Calculated properties

* α-quartz SiO2 (space group P3221), Hf on Si's site next to Hf on Si's site, in its lowest form at each charge: HSE06 (remark: the pair may not be bound; not checked against measurements) relaxation volume ΔV_rel of the 0 charge state 43.1 Å^3, dE_f/dε for biaxial strain in the (001) plane, tension positive, q = 0 -169 meV/%, dE_f/dε for uniaxial stress ∥ [100] (ε > 0 in tension, q = 0, min. over orientations) -119 meV/%, strain derivative of the defect formation energy for uniaxial stress along [100] (tensile strain positive), charge state 0, maximum over defect orientations -58 meV/%
* wurtzite GaN (space group P63mc), Sn on Ga's site next to a vacancy of Ga, in its lowest form at each charge: HSE06 (remark: not checked against measurements) relaxation volume ΔV_rel of the -2 charge state, Fermi energy at the valence band edge 8.9 Å^3, relaxation volume ΔV_rel of the -2 charge state, Fermi energy at the conduction band edge -3.3 Å^3, slope of defect formation energy vs. (001) biaxial tensile strain, charge state -2, Fermi level at VBM -182 meV/%, strain sensitivity of the defect formation energy under [100] uniaxial tensile stress, signed minimum over orientations (q = -2, Fermi level at VBM) -62 meV/%, max. dE_f/dε over orientations (uniaxial stress ∥ [100], tensile ε > 0, q = -2, EF = E_VBM) -61 meV/%
* 4H-carborundum, silicon–titanium complex (Si(C)–Ti(Si)), energetically preferred configuration in each charge state: HSE06 (remark: not checked against measurements) relaxation volume ΔV_rel of the 0 charge state 18.5 Å^3, dE_f/dε for biaxial strain in the (001) plane, tension positive, q = 0 -630 meV/%, slope of defect formation energy vs. axial tensile strain, uniaxial stress in the [100] direction, q = 0 -249 meV/%
* diamond-cubic germanium (space group Fd-3m), antimony–vacancy complex (Sb(Ge)–V(Ge)), energetically preferred configuration in each charge state: HSE06 relaxation volume ΔV_rel of the 0 charge state -9.4 Å^3, lowest (most negative or least positive) strain derivative of the formation energy among defect orientations, (001) biaxial tension, q = 0 13 meV/%, biaxial strain coefficient of the defect formation energy ((001) plane, tensile positive), highest value over all orientations, charge state 0 140 meV/%, dE_f/dε for uniaxial stress ∥ [110] (ε > 0 in tension, q = 0, min. over orientations) -11 meV/%, strain derivative of the defect formation energy for uniaxial stress along [110] (tensile strain positive), charge state 0, maximum over defect orientations 136 meV/%
* zircon-type ZrSiO4, lanthanum–yttrium complex (La(Zr)–Y(Zr)), energetically preferred configuration in each charge state: DD-r2SCAN (remark: not checked against measurements) relaxation volume ΔV_rel of the +1 charge state, Fermi energy at the valence band edge 27.4 Å^3, relaxation volume ΔV_rel of the +1 charge state, Fermi energy at the conduction band edge 31.7 Å^3
* cubic Y2O3 (space group Ia-3), Ge on Y's site next to Zr on Y's site, in its lowest form at each charge: HSE06 (remark: not checked against measurements) relaxation volume ΔV_rel of the 0 charge state -3.0 Å^3, lowest (most negative or least positive) strain derivative of the formation energy among defect orientations, (001) biaxial tension, q = 0 -29 meV/%, biaxial strain coefficient of the defect formation energy ((001) plane, tensile positive), highest value over all orientations, charge state 0 72 meV/%, dE_f/dε for uniaxial stress ∥ [110] (ε > 0 in tension, q = 0, min. over orientations) -20 meV/%, strain derivative of the defect formation energy for uniaxial stress along [110] (tensile strain positive), charge state 0, maximum over defect orientations 62 meV/%
* ZB gallium monoarsenide, nitrogen–tin complex (N(As)–Sn(Ga)), energetically preferred configuration in each charge state: r²SCAN relaxation volume ΔV_rel of the 0 charge state -13.2 Å^3, dE_f/dε for biaxial strain in the (001) plane, tension positive, q = 0 68 meV/%, dE_f/dε for uniaxial stress ∥ [110] (ε > 0 in tension, q = 0, min. over orientations) 10 meV/%, strain derivative of the defect formation energy for uniaxial stress along [110] (tensile strain positive), charge state 0, maximum over defect orientations 58 meV/%
* monoclinic zirconium oxide, scandium–hydrogen complex (Sc(Zr)–H(i)), energetically preferred configuration in each charge state: DD-r2SCAN (remark: the pair may not be bound; not checked against measurements) relaxation volume ΔV_rel of the -2 charge state, Fermi energy at the valence band edge 6.0 Å^3, relaxation volume ΔV_rel of the -2 charge state, Fermi energy at the conduction band edge 5.4 Å^3, slope of defect formation energy vs. (001) biaxial tensile strain, charge state -2, Fermi level at VBM -119 meV/%, first derivative of the defect formation energy with respect to tensile strain, [100] uniaxial stress, q = -2, Fermi level pinned at the top of the valence band -138 meV/%
* corundum (aluminium oxide), hafnium–hafnium complex (Hf(Al)–Hf(Al)), energetically preferred configuration in each charge state: HSE06 (remark: the spin is unsure; not checked against measurements) relaxation volume ΔV_rel of the 0 charge state 23.3 Å^3
* zinc-blende indium monophosphide (space group F-43m), manganese incorporated on the indium sublattice (Mn(In)), energetically preferred configuration in each charge state: DD-r2SCAN relaxation volume ΔV_rel of the 0 charge state -8.2 Å^3, lowest (most negative or least positive) strain derivative of the formation energy among defect orientations, (001) biaxial tension, q = 0 19 meV/%, biaxial strain coefficient of the defect formation energy ((001) plane, tensile positive), highest value over all orientations, charge state 0 61 meV/%, dE_f/dε for uniaxial stress ∥ [110] (ε > 0 in tension, q = 0, min. over orientations) 9 meV/%, strain derivative of the defect formation energy for uniaxial stress along [110] (tensile strain positive), charge state 0, maximum over defect orientations 30 meV/%
* baddeleyite-type hafnium dioxide, barium–nitrogen complex (Ba(Hf)–N(O)), energetically preferred configuration in each charge state: r²SCAN (remark: not checked against measurements) relaxation volume ΔV_rel of the -1 charge state, Fermi energy at the valence band edge 19.8 Å^3, relaxation volume ΔV_rel of the -1 charge state, Fermi energy at the conduction band edge 18.9 Å^3, slope of defect formation energy vs. (001) biaxial tensile strain, charge state -1, Fermi level at VBM -333 meV/%, first derivative of the defect formation energy with respect to tensile strain, [100] uniaxial stress, q = -1, Fermi level pinned at the top of the valence band -97 meV/%
* sinoite (disilicon dinitride oxide), boron–nitrogen complex (B(Si)–N(O)), energetically preferred configuration in each charge state: r²SCAN (remark: not checked against measurements) relaxation volume ΔV_rel of the -1 charge state, Fermi energy at the valence band edge -3.1 Å^3, relaxation volume ΔV_rel of the -1 charge state, Fermi energy at the conduction band edge -13.7 Å^3